First-principles data

Calculations on Au2Cu2Sn in P4/mbm with HSE06 yield a theoretical band gap Eg of 0.0 eV.
With HSE06, we obtain for the (10-10) surface of Sr3PtGa3Ge2 in P-62m (18.6 Å film) a theoretical band gap Eg of 0.0 eV.
Calculations on the (100) surface of InAlSb2 in P-4m2 (11.2 Å film) with PBEsol yield a theoretical band gap Eg of 0.4 eV.
With r²SCAN, we obtain for a (10-10) slab of Ca2RhAl3 in P63/mmc (film thickness 9.6 Å) a theoretical band gap Eg of 0.0 eV.
Calculations on a (10-10) slab of Ti3Co2Cu3 in P-62m (film thickness 5.6 Å) with HSE06 yield a theoretical band gap Eg of 0.0 eV.
Calculations on an atomically thin sheet of MnAs2F12 in P-1 (number of layers: 1) with LDA+U yield a theoretical band gap Eg of 2.7 eV.
Calculations on the (110) surface of VAgAl2 in P4/mmm (7.8 Å film) with HSE12s yield a theoretical band gap Eg of 0.0 eV.
Calculations on a (1 1 0) slab of Ta5W3 in P4/mmm (film thickness 6.8 Å) with HSE06 yield a theoretical band gap Eg of 0.0 eV.
With HSE06, we obtain for HfAuIn in P-6m2 a theoretical band gap Eg of 0.0 eV.
Calculations on a (10-10) slab of PdAuIn2 in P-3m1 (film thickness 10.9 Å) with BLYP yield a theoretical band gap Eg of 0.0 eV.
With PBEsol, we obtain for a (11-20) slab of Mg4Pt2GaSi in P-6m2 (film thickness 6.5 Å) a theoretical band gap Eg of 0.0 eV.
With BEEF-vdW, we obtain for SrPdCuGe2 in I-4m2 a theoretical band gap Eg of 0.0 eV.
Calculations on a (1 0 0) slab of Sr2CuO2ClI in I4mm (film thickness 9.9 Å) with HSE06 yield a theoretical band gap Eg of 0.0 eV.
Calculations on ZrSnTe4 in Imma with r2SCAN+SOC yield a theoretical band gap Eg of 0.0 eV.
Calculations on Sn2S2SeTe in Pm with r2SCAN+rVV10 (remark: doubtful: the gap is so narrow that the bands may be crossed or inverted) yield a theoretical band gap Eg of 0.1 eV.
With r²SCAN, we obtain for a (10-11) slab of ScFe6Ge6 in P6/mmm (film thickness 7.5 Å) (remark: not the ground state) a theoretical band gap Eg of 0.0 eV.
Calculations on ZrTiPdIn in P4mm with r²SCAN yield a theoretical band gap Eg of 0.0 eV.
Calculations on the (0001) surface of TaAlSi in P3212 (6.7 Å film) with HSE06 yield a theoretical band gap Eg of 0.0 eV.
With HSE06, we obtain for a thin (11-20)-oriented layer of KCuTe (~11 Å thick, indexed on the ordered crystal's axes, outermost K replaced by Rb) a theoretical band gap Eg of 2.2 eV.
Calculations on a (0 0 1) slab of Rh2B in Pnnm (film thickness 6.3 Å) with PBEsol yield a theoretical band gap Eg of 0.0 eV.
With HSE06, we obtain for a thin (100)-oriented layer of ScPd5Ag2 (film thickness ca. 8 Å, Miller indices {110} in the underlying tetragonal lattice, Au substitution at the outermost Ag positions) a theoretical band gap Eg of 0.0 eV.
Calculations on a (1 0 0) slab of YbCeSe3 in Cmcm (film thickness 4.0 Å) with r²SCAN (remark: 4f levels left out) yield a theoretical band gap Eg of 0.7 eV.
Calculations on Sc6Zr2Ag in P-62m with r²SCAN yield a theoretical band gap Eg of 0.0 eV.
Calculations on a (1 0 0) slab of MgZn2Al2 in I4/mmm (film thickness 9.7 Å) with r²SCAN yield a theoretical band gap Eg of 0.0 eV.
Calculations on Ta2Nb2Cr3 in P3m1 with PBEsol yield a theoretical band gap Eg of 0.0 eV.
With PBEsol, we obtain for Cd2Hg2ZnSe3S2 in Cm a theoretical band gap Eg of 0.0 eV.
Calculations on BaLaAsSe in R3m with PBEsol yield a theoretical band gap Eg of 0.6 eV.
With HSE06, we obtain for a sheet of ZrSnSe4 in Imm2 (2 layers) a theoretical band gap Eg of 0.7 eV.
Calculations on CuHgSI in Pna21 with HSE06 yield a theoretical band gap Eg of 1.8 eV.
With optB88-vdW, we obtain for the (11-20) surface of GaAl5 in P-6m2 (7.1 Å film) a theoretical band gap Eg of 0.0 eV.
Calculations on a (1 0 0) slab of Lu2TlF7 in Cmmm (film thickness 13.7 Å) with HSE06 yield a theoretical band gap Eg of 6.5 eV.
Calculations on a (10-10) slab of YPtSn in P-62m (film thickness 19.3 Å) with LDA yield a theoretical band gap Eg of 0.0 eV.